Calculated properties

compound; system; theory; remark; result
gaseous SiHMeCl; name: chlorohydrido(methyl)silicon; binary-encounter-Bethe (BEB) theory on G0W0 levels//ωB97X-D3(BJ); not checked against measurements; "total electron-impact ionization cross section at 70 eV 10.5 Å²; total electron-impact ionization cross section at 100 eV 9.92 Å²; total electron-impact ionization cross section at 200 eV 7.50 Å²; total electron-impact ionization cross section at 500 eV 4.23 Å²; total electron-impact ionization cross section at 1000 eV 2.52 Å²"
gas-phase ion-pair formation e⁻ + YH(OiPr)2 → Y(OiPr)2⁺ + H⁻ + e⁻; -; ωB97M-V//ωB97X-D3(BJ); not checked against measurements; thermochemical threshold energy at 0 K 7.55 eV